Within rev-vdW-DF2, Mo(111): C$_{2}$H$_{2}$* → 2 CH* (remark: this method missed its lab check; the saddle has no imaginary mode on a rigid slab) is found to have an E$_{TS}$ − E$_{IS}$, with the adsorbed reactant as initial state of 1.01 eV and an E$_{a}$,app (from the gas-phase reactant) of -2.47 eV. the reaction Ir(cod)(Cp)* → Ir(cyclo[CCHCHCHCH])(cod)* + H* on Ir(211) (cod: 1,5-cyclooctadiene) was studied in RPBE//rev-vdW-DF2 (remark: the top lies below the separated reactants or products), where its E$_{TS}$ − E$_{IS}$, with the adsorbed reactant as initial state equals -0.28 eV and its E$_{a}$,app (from the gas-phase reactant) equals -0.20 eV. HCOOH* decomposition to CHOH* + O* over Ru(0001) in the presence of coadsorbed ethylcyclopentadienyl (EtCp) at 1.3 nm⁻² (surface cell area 1.59 nm²) was studied in RPBE//rev-vdW-DF2, where its E$_{TS}$ − E$_{IS}$, with the adsorbed reactant as initial state equals 0.91 eV. the reaction CoH(PF3)4* → CoH(PF3)3* + PF3* on Si-terminated CoSi2(111) was studied in RPBE//rev-vdW-DF2 (remark: the reactant is unbound in this method, so this means little), where its E$_{TS}$ − E$_{IS}$, with the adsorbed reactant as initial state equals 1.81 eV. Within r2SCAN+rVV10//rev-vdW-DF2, the reaction Rh(cyclo[CH2CH2CHCHCH2CHCHCH])(acac)* → Rh(acac)* + cyclo[CH2CH2CHCHCH2CHCHCH]* on Rh(211) (acac: acetylacetonate) (remark: the same calculation in rev-vdW-DF2 missed its lab check; the slab's lower magnetic state isn't used) is found to have an E$_{TS}$ − E$_{IS}$, with the adsorbed reactant as initial state of 0.52 eV. Within RPBE//rev-vdW-DF2, the decomposition of chemisorbed or physisorbed SiHCl to surface-bound SiCl and H on Ni/Si-terminated NiSi(111) (remark: the saddle is mainly another motion than the bond's breaking) is found to have an E$_{TS}$ − E$_{IS}$, with the adsorbed reactant as initial state of 0.37 eV. Within rev-vdW-DF2, the decomposition of chemisorbed or physisorbed AlClI to surface-bound AlCl and I on Al/Ir-terminated IrAl(110) (remark: this method missed its lab check; DFT didn't follow the whole path) is found to have an E$_{TS}$ − E$_{IS}$, with the adsorbed reactant as initial state of 0.15 eV. Within rev-vdW-DF2, Ni–CH$_{3}$C(O)CHC(CH$_{2}$)O bond cleavage in adsorbed Ni(CH$_{3}$C(O)CHC(CH$_{2}$)O) on Ni(111), with both fragments staying adsorbed (remark: this method missed its lab check) is found to have an E$_{TS}$ − E$_{IS}$, with the adsorbed reactant as initial state of 0.85 eV. the formation of 2 CH$_{2}$* from C$_{2}$H$_{4}$* on the Ru/Si termination of CsCl-type RuSi(110) was studied in rev-vdW-DF2 (remark: this method missed its lab check), where its E$_{TS}$ − E$_{IS}$, with the adsorbed reactant as initial state equals 2.01 eV and its E$_{a}$,app (from the gas-phase reactant) equals 1.03 eV. the decomposition of chemisorbed or physisorbed AlFI to surface-bound AlF and I on Al/Ni-terminated NiAl(110) was studied in optB88-vdW//rev-vdW-DF2 (remark: the same calculation in rev-vdW-DF2 missed its lab check), where its E$_{TS}$ − E$_{IS}$, with the adsorbed reactant as initial state equals 0.21 eV. CH$_{3}$CCH$_{3}$* → CH$_{3}$CCH$_{2}$* + H* on the Al-terminated Al$_{3}$Ti(110) surface was studied in RPBE//rev-vdW-DF2, where its E$_{TS}$ − E$_{IS}$, with the adsorbed reactant as initial state equals 1.33 eV. the process Mo(NH$_{2}$)F$_{4}$(a) → Mo(HF)(NH)F$_{3}$(a) on a β-Mo$_{2}$N(001) slab terminated by Mo/N was studied in optB88-vdW//rev-vdW-DF2 (remark: the same calculation in rev-vdW-DF2 missed its lab check), where its E$_{TS}$ − E$_{IS}$, with the adsorbed reactant as initial state equals 1.55 eV. Within rev-vdW-DF2, the reaction cyclo[CH2CHCHCHCHCH]* → C6H6* + H* on Si-terminated C49-TiSi2(021) (axes a < c < b) (remark: this method missed its lab check; the surface itself rearranges) is found to have an E$_{TS}$ − E$_{IS}$, with the adsorbed reactant as initial state of 1.00 eV. the reaction Ti(N(CH3)2)2(HCl)(NH)* → Ti(N(CH3)2)2(NH)* + HCl* on N/Ti-terminated TiN(100) was studied in RPBE//rev-vdW-DF2 (remark: only an estimate, as no saddle converged; a reactant or product has no intact minimum; further bonds break past the saddle; the top lies below the separated reactants or products), where its E$_{TS}$ − E$_{IS}$, with the adsorbed reactant as initial state equals -0.12 eV. Within RPBE//rev-vdW-DF2, the elementary step cyclo[C(CH$_{3}$)(SiH$_{2}$)CHCHCHCH]* → cyclo[C(CH$_{3}$)(SiH)CHCHCHCH]* + H* over Si-terminated PtSi(011) (lattice parameters b < a < c) (remark: the saddle has no imaginary mode on a rigid slab) is found to have an E$_{TS}$ − E$_{IS}$, with the adsorbed reactant as initial state of 0.72 eV. Within rev-vdW-DF2, the reaction cyclo[C(CH)CCHCHCH]* → cyclo[CCCHCHCH]* + CH* on Al/Sc-terminated Al3Sc(111) (remark: this method missed its lab check) is found to have an E$_{TS}$ − E$_{IS}$, with the adsorbed reactant as initial state of 1.13 eV.